formula & symmetry & case & functional & result \\
\hline
ordered GaSe0.75S0.25 & Cm & - & HSE06@PBE & theoretical band-gap energy 1.89 eV \\
SnCd2S2Se & I4mm & +1.5% biaxial strain in the (110) plane, other dimensions held & LDA & density of states within about 0.2 eV of the Fermi energy 0.167 states/eV per atom \\